Calculated properties

| Crystal | System | Method | Remark | Result |
|---|---|---|---|---|
| amorphous phase of In-Ga-Zn-O with 1:4:1 cation stoichiometry | Ga atom (neighbours O at 1.80, 1.80, 1.89 and 1.89 Å; nearest metal Ga at 3.06 Å; 4.73 Å from the defect) at an O vacancy (charge +1; the missing O was bonded to 1 In, 1 Ga and 1 Zn; nearest metals In at 2.0 Å, Ga at 2.1 Å, Zn at 2.2 Å, Ga at 3.3 Å and Ga at 3.7 Å) | HSE06 on r2SCAN geometries | a learned potential made the glass; this form is never the stable one in HSE06 | local s spin magnetization inside the PAW sphere 0.003 electrons; on-site p spin magnetisation within the PAW radius 0.003 electrons; local d spin magnetization in the PAW sphere 0.001 electrons |
| low-density a-InGaZnO4 (ρ = 5.24 g/cm³) | O atom (neighbours Ga at 1.96 Å (which has 3 O), In at 2.15 Å (5 O), In at 2.29 Å (6 O), In at 2.33 Å (6 O); 3.37 Å from the defect) at an O vacancy holding one H (charge 0; as H on metal; the missing O was bonded to 2 Ga and 1 Zn; nearest metals Ga at 1.8 Å, Ga at 2.0 Å, Zn at 2.3 Å, In at 3.4 Å and In at 3.9 Å) | HSE06 on r2SCAN geometries | a learned potential made the glass; it may ionize in a larger cell; this form is never the stable one in HSE06 | local s spin magnetization inside the PAW sphere 0.010 electrons; on-site p spin magnetisation within the PAW radius 0.059 electrons |
| amorphous In-Zn mixed oxide with a molar In-to-Zn ratio of 1:2 | O atom (neighbours Zn at 1.93 Å (which has 3 O), Zn at 2.02 Å (4 O), In at 2.17 Å (6 O), In at 2.31 Å (6 O); 2.81 Å from the defect) at an O vacancy (charge +1; the missing O was bonded to 4 Zn; nearest metals Zn at 1.9 Å, Zn at 1.9 Å, Zn at 2.0 Å, Zn at 2.4 Å and Zn at 3.4 Å) | HSE06 on r2SCAN geometries | a learned potential made the glass; it may ionize in a larger cell; this form is never the stable one in HSE06 | local s spin magnetization inside the PAW sphere 0.005 electrons; on-site p spin magnetisation within the PAW radius 0.034 electrons |
| amorphous Ga-Zn mixed oxide with a molar Ga-to-Zn ratio of 2:1 | O atom (neighbours Ga at 1.88 Å (which has 4 O), Ga at 1.89 Å (3 O), Ga at 1.92 Å (4 O); 3.13 Å from the defect) at an O vacancy (charge +1; the missing O was bonded to 3 Ga; nearest metals Ga at 1.8 Å, Ga at 1.8 Å, Ga at 2.6 Å, Ga at 3.5 Å and Ga at 3.5 Å) | LAK on r2SCAN geometries | a learned potential made the glass; this form is never the stable one in HSE06 | local s spin magnetization inside the PAW sphere 0.006 electrons; on-site p spin magnetisation within the PAW radius 0.061 electrons |
| amorphous phase of In-Ga-Zn-O with 1:1:2 cation stoichiometry | In atom (neighbours O at 2.14, 2.14, 2.15, 2.16, 2.33 and 2.35 Å; nearest metal In at 3.17 Å; 2.94 Å from the defect) at interstitial H (charge 0; as H on metal; nearest metals Zn at 1.8 Å, Ga at 2.7 Å, Zn at 2.9 Å, In at 2.9 Å and In at 3.2 Å) | r2SCAN | a learned potential made the glass; the structure isn't a minimum in HSE06; this form is never the stable one in HSE06 | local s spin magnetization inside the PAW sphere -0.001 electrons; on-site p spin magnetisation within the PAW radius -0.002 electrons; local d spin magnetization in the PAW sphere -0.001 electrons |
| amorphous phase of In-Ga-Zn-O with 10:1:1 cation stoichiometry | In atom (neighbours O at 2.06, 2.09, 2.10 and 2.18 Å; nearest metal In at 3.20 Å; 2.05 Å from the defect) at an O vacancy (charge +1; the missing O was bonded to 3 In; nearest metals In at 1.7 Å, In at 2.1 Å, In at 2.7 Å, In at 3.0 Å and In at 3.5 Å) | LAK on r2SCAN geometries | a learned potential made the glass; the structure isn't a minimum in HSE06; this form is never the stable one in HSE06 | local s spin magnetization inside the PAW sphere 0.009 electrons; on-site p spin magnetisation within the PAW radius 0.032 electrons; local d spin magnetization in the PAW sphere 0.012 electrons |
| amorphous Ga-Zn mixed oxide with a molar Ga-to-Zn ratio of 1:1 | Zn atom (neighbours O at 1.94, 1.95 and 1.96 Å; nearest metal Ga at 2.71 Å; 2.39 Å from the defect) at an O vacancy holding two H (charge +1; as H2; the missing O was bonded to 2 Ga and 2 Zn; nearest metals Ga at 1.9 Å, Zn at 2.4 Å, Zn at 3.0 Å, Zn at 3.0 Å and Ga at 3.1 Å) | r2SCAN | a learned potential made the glass; this form is never the stable one in HSE06 | local s spin magnetization inside the PAW sphere 0.027 electrons; on-site p spin magnetisation within the PAW radius 0.024 electrons; local d spin magnetization in the PAW sphere 0.014 electrons |
| amorphous phase of In-Ga-Zn-O with 5:1:6 cation stoichiometry | In atom (neighbours O at 2.06, 2.12, 2.15, 2.17, 2.17 and 2.27 Å; nearest metal In at 3.11 Å; 3.91 Å from the defect) at an O vacancy (charge +1; the missing O was bonded to 1 In and 3 Zn; nearest metals Zn at 1.8 Å, In at 2.0 Å, Zn at 2.5 Å, Zn at 2.8 Å and Zn at 3.7 Å) | r2SCAN | a learned potential made the glass; it may ionize in a larger cell; this form is never the stable one in HSE06 | local s spin magnetization inside the PAW sphere 0.001 electrons; on-site p spin magnetisation within the PAW radius 0.001 electrons; local d spin magnetization in the PAW sphere 0.001 electrons |
| Ga2O3 in the amorphous phase | Ga atom (neighbours O at 1.85, 1.88 and 1.93 Å; H at 2.05 Å; nearest metal Ga at 3.09 Å; 1.83 Å from the defect) with the most spin in its sphere at an O vacancy holding one H (charge 0; as H on metal; the missing O was bonded to 3 Ga; nearest metals Ga at 1.8 Å, Ga at 2.2 Å, Ga at 2.2 Å, Ga at 3.0 Å and Ga at 3.2 Å) | HSE06 on r2SCAN geometries | a learned potential made the glass; this form is never the stable one in HSE06 | local s spin magnetization inside the PAW sphere 0.208 electrons; on-site p spin magnetisation within the PAW radius 0.115 electrons; local d spin magnetization in the PAW sphere -0.002 electrons |
| amorphous phase of In-Ga-Zn-O with 2:1:3 cation stoichiometry | In atom (neighbours O at 2.05, 2.08 and 2.20 Å; nearest metal Zn at 3.00 Å; 1.89 Å from the defect) with the most spin in its sphere at an O vacancy (charge +1; the missing O was bonded to 2 In and 2 Zn; nearest metals In at 1.9 Å, Zn at 2.1 Å, In at 2.4 Å, Zn at 2.5 Å and Zn at 3.5 Å) | HSE06 on r2SCAN geometries | a learned potential made the glass; this form is never the stable one in HSE06 | local s spin magnetization inside the PAW sphere 0.118 electrons; on-site p spin magnetisation within the PAW radius 0.085 electrons; local d spin magnetization in the PAW sphere 0.008 electrons |
| amorphous In-Ga-Zn oxide (In:Ga:Zn = 3:1:2) | O atom (neighbours Ga at 1.85 Å (which has 3 O), Zn at 1.99 Å (4 O), In at 2.22 Å (6 O); 2.9 Å from the defect) at an O vacancy holding one H (charge 0; as H on metal; the missing O was bonded to 3 In and 1 Ga; nearest metals Zn at 1.7 Å, Ga at 1.8 Å, In at 2.5 Å, Zn at 2.9 Å and Zn at 3.5 Å) | HSE06 on r2SCAN geometries | a learned potential made the glass; this form is never the stable one in HSE06 | local s spin magnetization inside the PAW sphere 0.006 electrons; on-site p spin magnetisation within the PAW radius 0.052 electrons |
| amorphous Ga-Zn mixed oxide with a molar Ga-to-Zn ratio of 5:1 | Ga atom (neighbours O at 1.87, 1.88, 1.98, 1.99 and 2.01 Å; nearest metal Ga at 2.71 Å; 4.67 Å from the defect) at an O vacancy holding one H (charge 0; as H on metal; the missing O was bonded to 3 Ga and 1 Zn; nearest metals Ga at 1.6 Å, Ga at 1.9 Å, Ga at 2.3 Å, Zn at 2.7 Å and Ga at 3.4 Å) | HSE06 on r2SCAN geometries | a learned potential made the glass; this form is never the stable one in HSE06 | local s spin magnetization inside the PAW sphere 0.001 electrons; on-site p spin magnetisation within the PAW radius 0.001 electrons; local d spin magnetization in the PAW sphere 0.000 electrons |
| amorphous In-Ga-Zn oxide (In:Ga:Zn = 1:2:1) | In atom (neighbours O at 2.05, 2.10, 2.13, 2.16, 2.28 and 2.51 Å; nearest metal Ga at 2.81 Å; 4.12 Å from the defect) at interstitial H (charge 0; as unbonded H; nearest metals Zn at 2.3 Å, Ga at 2.5 Å, Zn at 2.7 Å, Ga at 2.7 Å and In at 2.7 Å) | HSE06 on r2SCAN geometries | a learned potential made the glass; this form is never the stable one in HSE06 | local s spin magnetization inside the PAW sphere 0.005 electrons; on-site p spin magnetisation within the PAW radius 0.007 electrons; local d spin magnetization in the PAW sphere 0.002 electrons |
| amorphous In-Zn oxide (In:Zn = 1:3) | In atom (neighbours O at 2.10, 2.16, 2.20, 2.21, 2.35 and 2.52 Å; nearest metal Zn at 3.12 Å; 4.36 Å from the defect) at an O vacancy (charge +1; the missing O was bonded to 1 In and 3 Zn; nearest metals Zn at 1.9 Å, Zn at 2.0 Å, Zn at 2.4 Å, In at 2.6 Å and Zn at 3.1 Å) | HSE06 on r2SCAN geometries | a learned potential made the glass; it may ionize in a larger cell; this form is never the stable one in HSE06 | local s spin magnetization inside the PAW sphere 0.004 electrons; on-site p spin magnetisation within the PAW radius 0.000 electrons; local d spin magnetization in the PAW sphere 0.000 electrons |
| amorphous phase of In-Ga-Zn-O with 1:3:6 cation stoichiometry | O atom (neighbours Ga at 1.86 Å (which has 4 O), Ga at 1.87 Å (3 O), Zn at 2.10 Å (5 O); 3.18 Å from the defect) at an O vacancy (charge +1; the missing O was bonded to 2 Ga and 1 Zn; nearest metals Ga at 1.7 Å, Zn at 2.6 Å, Zn at 3.1 Å, Ga at 3.2 Å and Zn at 3.5 Å) | r2SCAN | a learned potential made the glass; this form is never the stable one in HSE06 | local s spin magnetization inside the PAW sphere 0.008 electrons; on-site p spin magnetisation within the PAW radius 0.043 electrons |
| amorphous phase of In-Ga-Zn-O with 2:1:1 cation stoichiometry | O atom (neighbours Zn at 2.05 Å (which has 4 O), In at 2.08 Å (5 O), In at 2.20 Å (5 O), In at 2.36 Å (6 O); 2.45 Å from the defect) at interstitial H (charge 0; as H on metal; nearest metals Zn at 1.7 Å, In at 2.1 Å, Zn at 2.6 Å, In at 2.8 Å and In at 3.0 Å) | HSE06 on r2SCAN geometries | a learned potential made the glass; the structure isn't a minimum in HSE06; this form is never the stable one in HSE06 | local s spin magnetization inside the PAW sphere 0.005 electrons; on-site p spin magnetisation within the PAW radius 0.153 electrons |
| amorphous phase of In-Ga-Zn-O with 1:1:4 cation stoichiometry | O atom (neighbours Ga at 1.92 Å (which has 4 O), Zn at 1.98 Å (3 O), In at 2.13 Å (5 O); 2.26 Å from the defect) at an O vacancy holding one H (charge 0; as H on metal; the missing O was bonded to 2 Ga and 2 Zn; nearest metals Zn at 1.4 Å, Ga at 1.9 Å, Ga at 2.3 Å, Zn at 2.6 Å and Zn at 3.0 Å) | HSE06 on r2SCAN geometries | a learned potential made the glass; this form is never the stable one in HSE06 | local s spin magnetization inside the PAW sphere 0.002 electrons; on-site p spin magnetisation within the PAW radius 0.061 electrons |
| amorphous Ga-Zn mixed oxide with a molar Ga-to-Zn ratio of 1:2 | H atom (neighbours Zn at 1.74 Å (which has 4 O), Zn at 1.83 Å (4 O), Zn at 1.87 Å (4 O); nearest O at 2.28 and 2.35 Å) at interstitial H (charge 0; as H on metal; nearest metals Zn at 1.7 Å, Zn at 1.8 Å, Zn at 1.9 Å, Zn at 2.8 Å and Zn at 3.5 Å) | LAK on r2SCAN geometries | a learned potential made the glass; the structure isn't a minimum in HSE06; this form is never the stable one in HSE06 | local s spin magnetization inside the PAW sphere 0.147 electrons |
| amorphous phase of In-Ga-Zn-O with 2:3:1 cation stoichiometry | In atom (neighbours O at 2.06, 2.13, 2.14, 2.19, 2.26 and 2.53 Å; nearest metal Ga at 3.07 Å; 4.97 Å from the defect) at an O vacancy holding one H (charge 0; as H on metal; the missing O was bonded to 2 In and 2 Ga; nearest metals In at 1.7 Å, Zn at 1.8 Å, Ga at 2.2 Å, Ga at 3.2 Å and Ga at 3.6 Å) | HSE06 on r2SCAN geometries | a learned potential made the glass; it may ionize in a larger cell; this form is never the stable one in HSE06 | local s spin magnetization inside the PAW sphere 0.003 electrons; on-site p spin magnetisation within the PAW radius 0.001 electrons; local d spin magnetization in the PAW sphere 0.000 electrons |
| amorphous phase of In-Ga-Zn-O with 3:1:1 cation stoichiometry | In atom (neighbours O at 2.04, 2.19, 2.20 and 2.26 Å; nearest metal Ga at 3.02 Å; 2.04 Å from the defect) at an O vacancy (charge +1; the missing O was bonded to 2 In and 1 Ga; nearest metals Ga at 1.8 Å, In at 2.0 Å, In at 2.9 Å, In at 3.3 Å and Zn at 3.3 Å) | HSE06 on r2SCAN geometries | a learned potential made the glass; this form is never the stable one in HSE06 | local s spin magnetization inside the PAW sphere 0.077 electrons; on-site p spin magnetisation within the PAW radius 0.045 electrons; local d spin magnetization in the PAW sphere 0.012 electrons |
| amorphous phase of In-Ga-Zn-O with 2:1:2 cation stoichiometry | In atom (neighbours O at 2.14, 2.15, 2.27 and 2.30 Å; nearest metal Zn at 3.29 Å; 2.18 Å from the defect) with the most spin in its sphere at an O vacancy (charge +1; the missing O was bonded to 1 In and 3 Zn; nearest metals In at 2.2 Å, Zn at 2.2 Å, Zn at 2.3 Å, Zn at 2.5 Å and Zn at 3.7 Å) | r2SCAN | a learned potential made the glass; it may ionize in a larger cell; this form is never the stable one in HSE06 | local s spin magnetization inside the PAW sphere 0.150 electrons; on-site p spin magnetisation within the PAW radius 0.067 electrons; local d spin magnetization in the PAW sphere 0.001 electrons |
| amorphous In-Ga mixed oxide with a molar In-to-Ga ratio of 1:1 | In atom (neighbours O at 2.10, 2.12, 2.18, 2.24, 2.26 and 2.44 Å; nearest metal Ga at 3.06 Å; 4.8 Å from the defect) at an O vacancy holding one H (charge 0; as H on metal; the missing O was bonded to 1 In and 2 Ga; nearest metals In at 1.6 Å, Ga at 2.0 Å, Ga at 2.7 Å, Ga at 3.5 Å and In at 3.7 Å) | LAK on r2SCAN geometries | a learned potential made the glass; this form is never the stable one in HSE06 | local s spin magnetization inside the PAW sphere 0.002 electrons; on-site p spin magnetisation within the PAW radius 0.001 electrons; local d spin magnetization in the PAW sphere 0.001 electrons |
| amorphous In-Ga mixed oxide with a molar In-to-Ga ratio of 1:5 | Ga atom (neighbours O at 1.83, 1.85 and 1.90 Å; nearest metal Ga at 3.15 Å; 1.72 Å from the defect) at an O vacancy (charge +1; the missing O was bonded to 3 Ga; nearest metals Ga at 1.7 Å, Ga at 1.8 Å, Ga at 2.3 Å, Ga at 2.7 Å and Ga at 3.4 Å) | LAK on r2SCAN geometries | a learned potential made the glass; the structure isn't a minimum in HSE06; this form is never the stable one in HSE06 | local s spin magnetization inside the PAW sphere 0.036 electrons; on-site p spin magnetisation within the PAW radius 0.050 electrons; local d spin magnetization in the PAW sphere 0.013 electrons |
| amorphous phase of In-Ga-Zn-O with 1:3:2 cation stoichiometry | O atom (neighbours Ga at 1.85 Å (which has 3 O), Ga at 1.87 Å (4 O), In at 2.13 Å (5 O); 3.13 Å from the defect) at an O vacancy holding one H (charge 0; as H on metal; the missing O was bonded to 2 Ga and 1 Zn; nearest metals Ga at 1.7 Å, Ga at 1.8 Å, Zn at 2.0 Å, Ga at 3.5 Å and Zn at 3.6 Å) | HSE06 on r2SCAN geometries | a learned potential made the glass; this form is never the stable one in HSE06 | local s spin magnetization inside the PAW sphere 0.007 electrons; on-site p spin magnetisation within the PAW radius 0.053 electrons |